crystal, symmetry, case, method, remark, result, experiment
SrSiN2, P21/c, -, "a search for hops corrected in HSE06 (with a learned potential, which alone relaxed some or all structures)", -, HSE06 diffusion barrier for interstitial copper along the most favourable path 0.224 eV, -
triclinic Ga7InAg8O16, No. 1, (111) surface, DFT-r2SCAN, may be polar, surface energy σ 0.94 J m⁻², -
orthorhombic Mg3Te2Se, No. 36, -, DFT-HSE06, -, calculated direct gap Eg^dir 3.37 eV; calculated Eg (with SOC) 3.13 eV, -
rhombohedral Ti4C3N, No. 166, -, r2SCAN+rVV10, -, modulus of rigidity (G) 214 GPa; Young modulus 510 GPa, -
orthorhombic Nb2Ti5O14, No. 65, -, DFT-HSE06, -, calculated band-gap energy 0.00 eV, -
triclinic Mn3NiNd4O12, No. 2, -, "r2SCAN+U (on a learned potential's structures, which DFT didn't relax again where its forces were small, with any size correction from that potential's own relaxations)", here with no correction for the supercell's size, copper interstitial migration energy along the most favorable pathway 0.919 eV, -
B2 CuPd, -, (110) surface, DFT-r2SCAN, -, ΔE_H2O* (r2SCAN) -0.38 eV; ΔE_NH3* (r2SCAN) -0.76 eV; H2O adsorption energy minus NH3 adsorption energy with the r2SCAN meta-GGA functional 0.387 eV, -
HoCo2Ge2, I4/mmm, -, DFT-r2SCAN, -, ρ_calc 9.10 g/cm3; E_hull (compound itself excluded from the hull) -65 meV per atom; DOS at the Fermi level 0.48 per eV per atom, -
Hf2ZrC2, C2/m, (10-1) surface, DFT-r2SCAN, -, electron work function 3.52 eV, -
tetragonal Sr11C2N10, No. 136, -, DFT-HSE06, -, volume 19.9 Å³ per atom, -
orthorhombic InSc3O2, No. 59, -, r2SCAN+rVV10, -, magnetic moment 0.00 μ_B/atom, -
Bi2Fe4O9, Pbam, -, DFT-HSE06, -, calculated band-gap energy 3.58 eV, band gap = 2.1 eV (approximate value)
monoclinic Tm2CaTe4, No. 10, -, DFT-HSE06, 4f levels left out, calculated band-gap energy 1.20 eV, -
Mg2Sn2As3P, C2, interstitial Fe, r2SCAN+rVV10, -, change in cell volume induced by one extra iron atom 17.9 Å³; Fe-induced change in net cell magnetic moment (one atom added) 2.13 Bohr magnetons, -
tetragonal LiScSe2O8, No. 82, -, "r2SCAN, of the electrons alone, at long wavelengths", -, index of refraction 1.936; double refraction 0.055, -
orthorhombic CrTeCl, No. 59, -, r2SCAN+rVV10, the magnetic order is undecided, magnetic moment 1.04 μ_B/atom, -
cubic NiGe8Si56, No. 215, without spin polarization, DFT-r2SCAN, -, ρ_calc 2.81 g/cm3; E_coh 4.55 eV/atom, -
rhombohedral CeNiB2O6, No. 148, -, r2SCAN+U, -, equilibrium crystal shape (ECS) elongation 1; flatness of the equilibrium crystal habit 1.36; relative area of the most exposed facet family in the Wulff construction 75 %; average surface energy γ_avg of the Wulff particle 0.86 J m⁻²; ΔEf (5 nm particle) -2.617 eV/atom, -
Zn4BeS5, I-4m2, -, DFT-r2SCAN, -, donor level depth EC − ED (hydrogenic model) 49.8 meV; donor Bohr radius 17.2 angstrom; static dielectric constant for point-charge screening 8.4, -
CsMo3S3, P63/m, -, DFT-r2SCAN, -, ΔEf -0.98 eV/atom, -
rhombohedral Co4Ti3Mg, No. 166, (0001) surface, DFT-r2SCAN, -, ΔE_ads of undissociated NH3 at the r²SCAN level -1.16 eV, -
triclinic Ir7YSr24O48, No. 2, -, DFT-HSE06, -, calculated band-gap energy 0.00 eV, -
tetragonal GaHg2CuS4, No. 121, -, DFT-HSE06, -, calculated direct gap Eg^dir 1.06 eV; calculated Eg (with SOC) 1.05 eV, -
Cu2CrSe4, P-42m, -, r2SCAN+rVV10, -, ΔEf -0.29 eV/atom, -